DFT results

Formula	System	Method	Remark	Result
a-Al2O3 with 7.2 F/nm²	ligand transfer F* + Si(CH3)4 → CH3* + SiF(CH3)3, which hands CH3 to a top Al atom (originally bonded to 2 O and 2 F), surface unit cell of 1.11 nm²	RPBE//r2SCAN+rVV10	r2SCAN+rVV10 missed its lab check on barriers; a higher saddle may lie on the way; one patch of a glass that a learned potential made; the surface is metastable, as it has a lower form	activation energy from the adsorbed state 1.32 eV; saddle-point energy relative to the separated reactants 1.77 eV; activation energy of the reverse reaction, measured from the adsorbed products 1.11 eV; overall energy barrier, desorption included (largest energy rise from any state to any later state) 1.77 eV
bare iridium(111)	reaction HfCl4 → HfCl3* + Cl*, 1.02 nm² surface unit cell	r2SCAN+rVV10	this method missed its lab check on barriers	activation barrier from the adsorbed state 0.51 eV; ΔE‡ relative to the separated reactants -1.78 eV
adsorbate-free Si0.25Ge0.75(001)-(2×1) with its in-plane lattice constrained to that of Si (−3.0%)	reaction BH3(g) → BH2* + H* (dissociative adsorption) at the two atoms of one dimer (bare Si and bare Si), surface cell area 2.36 nm²	HSE06-D3(BJ)//r2SCAN+rVV10	r2SCAN+rVV10 missed its lab check on barriers; one random arrangement of the alloy	activation energy from the adsorbed state 0.08 eV; ΔE_TS with reactants at infinite separation as reference -1.98 eV; reverse activation barrier E_a(rev) 0.02 eV
bare RuO2(110) surface	etch step Cl2(g) → 2 Cl (each on 1 Ru) (Cl2 breaking its Cl-Cl bond), surface unit cell of 1.18 nm²	r2SCAN+rVV10	not checked against measurements; no saddle was found; r2SCAN+rVV10's magnetism here may be an artefact	activation energy from the initial state 0.00 eV